Calculated properties

Formula, Space group, Theory, Remark, ΔHf [eV/atom]
In2Ga2P2AsSb, C2, PBEsol+D3, doubtful: it includes the strain energy of another functional's geometry, -0.2
LaVMnP2, I-4m2, rVV10, doubtful, -0.9
GeAs2S2Te2, Imm2, GGA-PBEsol, -, 0.0
Ca2 Ga1 Te4, "P21/m, no. 11", GAM, doubtful: it includes the strain energy of another functional's geometry, -0.6
As1 Ga8 P3 Sb4, "C2, no. 5", r²SCAN, -, -0.3
Cu1 Lu1 O3, "R-3c, no. 167", SevenNet-l3i5 (machine-learned potential), -, -2.0
Ba2Sc2O5, P4/mmm, DFT-LDA, doubtful: it includes the strain energy of another functional's geometry, -3.5
Co1 Pd1 Pt2 Si4, "Pm, no. 6", r²SCAN, doubtful: it includes the strain energy of another functional's geometry, -0.6